DFT results

formula  space group  system  functional  remark  result  expt.
TiVCr2N4  P2/m  -  r2SCAN  -  spin polarisation near the Fermi level 25.85 %; largest spin moment on one atom 2.744 μB  -
TiCuAgF8  P3m1  at 8 GPa  BEEF-vdW  -  spin polarisation near the Fermi level -20.43 %  -
Y3TiN  Pm-3m  -  LDA  -  spin polarisation near the Fermi level 12.28 %  -
Cr5AlSi4  P4/mmm  -  PBEsol  doubtful  spin polarisation near the Fermi level 4.07 %  -
Na2ScTiS4  P2/m  -  optPBE-vdW  -  spin polarisation near the Fermi level 87.28 %; largest spin moment on one atom 0.753 μB  -
In3TiCu2O6  C2/m  -  EV93  doubtful  spin polarisation near the Fermi level 21.63 %; largest spin moment on one atom 0.415 μB  -
Mg2Sc2Co  I4/mmm  at 8 GPa  LAK  -  spin polarisation near the Fermi level 42.74 %; largest spin moment on one atom 1.554 μB  -
Rh3Ni  P63/mmc  -  PBEsol  -  spin polarisation near the Fermi level -14.42 %  -
SrRh2O6  P-31m  -  SCAN  -  spin polarisation near the Fermi level -94.76 %; largest spin moment on one atom 0.945 μB  -
Fe6CoNi  P-6m2  -  LDA  doubtful  spin polarisation near the Fermi level -39.47 %  -
Na3K3Zn2NiO6  P31m  -  vdW-DF2  -  spin polarisation near the Fermi level -34.57 %; largest spin moment on one atom 1.683 μB  -
In3TiSn2O6  C2/m  C2/m order with 67% unlike pairs  PBEsol  doubtful  spin polarisation near the Fermi level -1.38 %  -
Mg2ScMoO6  C2/m  -  PBEsol  doubtful  spin polarisation near the Fermi level 86.64 %; largest spin moment on one atom 0.805 μB  -
Co5In2Ni  R3m  -  PBEsol  -  spin polarisation near the Fermi level -63.52 %; largest spin moment on one atom 1.858 μB  -
V2CoNiSi2  P-4m2  +0.5% biaxial strain in the (001) plane  optB88-vdW  doubtful  spin polarisation near the Fermi level 39.78 %  -
Gd2Pd6In  P-3m1  -1.5% uniaxial strain along [0001]  PBEsol  -  spin polarisation near the Fermi level -2.73 %; largest spin moment on one atom 6.976 μB; energy relative to the unstrained cell 1.001 meV/atom; uniaxial stress, positive in tension -1.173 GPa  -
Ce2O2S  P-3m1  -  PBEsol  doubtful: the average over energy may be far from the value at the Fermi level itself, and can even change the other way  spin polarisation near the Fermi level 83.59 %  -
HfZrVS6  P312  -  r²SCAN+D3(BJ)  -  spin polarisation near the Fermi level 98.12 %; largest spin moment on one atom 1.220 μB  -
hexagonal Mn3Ge  P63/mmc  +0.75% uniaxial strain along [0001]  r2SCAN  doubtful  spin polarisation near the Fermi level -32.05 %  -
Fe2Te3  R-3  -  PBEsol  -  spin polarisation near the Fermi level -16.06 %; largest spin moment on one atom 2.074 μB; magnetocrystalline anisotropy (positive for an easy axis) 0.028 meV/atom; magnetocrystalline anisotropy per volume (positive for an easy axis) 0.229 MJ/m³; orbital moment of the most magnetic element 0.072 μB  -
Pb2FeNbO6  Fm-3m  +0.8% uniaxial strain along [110]  PBEsol  not the ground state  spin polarisation near the Fermi level 7.39 %; largest spin moment on one atom 3.893 μB; energy relative to the unstrained cell 0.308 meV/atom; uniaxial stress, positive in tension 1.224 GPa  unstrained PbFe0.5Nb0.5O3 (alloy, rhombohedral perovskite, R3): ordered moment = 2.55 μB (polycrystal, for Fe, 4.2 K, neutron diffraction)
SrCu2AsF8  P-1  -  r2SCAN  -  spin polarisation near the Fermi level -100 %; largest spin moment on one atom 0.427 μB  -
ScTi4Mg5  P4/mmm  -  PBEsol  -  spin polarisation near the Fermi level -5.60 %  -
Ni3AuAl2  P6/mmm  on the lattice of Ni3AuIn2  EV93  -  spin polarisation near the Fermi level -8.63 %  -
BaLaFeTaO6  I-4  -2.4% uniaxial strain along [100], other dimensions held  r2SCAN  -  spin polarisation near the Fermi level -100 %  -
KReF6  Fm-3m  +3% uniaxial strain along [110]  WC  -  spin polarisation near the Fermi level 100 %; largest spin moment on one atom 1.379 μB  -
Al4Co5  I4/mmm  on the lattice of Fe4Co5  HSE12s  doubtful  spin polarisation near the Fermi level -3.25 %  -
CoAgAl5  R3m  -  r2SCAN  -  spin polarisation near the Fermi level -22.50 %  -
FeCo4Ni8  C2/m  at 8 GPa  r2SCAN  -  spin polarisation near the Fermi level -67.38 %; largest spin moment on one atom 2.975 μB  -
MgRh6Ni  C2/m  -  r2SCAN  -  spin polarisation near the Fermi level -14.31 %; largest spin moment on one atom 0.858 μB  -
CoAg4Cu5  P3m1  -  PBEsol  -  spin polarisation near the Fermi level -30.90 %; largest spin moment on one atom 1.732 μB  -
CrC (chromium monocarbide)  I41/amd  -  TASK  doubtful: the cell's symmetry or starting geometry may have kept it from a lower structure  spin polarisation near the Fermi level 39.82 %; largest spin moment on one atom 1.820 μB  -